Task: estimate the PBE0@PBE result for the (11-20) surface of rhombohedral LiAgCl2 [R-3m] (5.6 Å film).
Answer: electron affinity 2.4 eV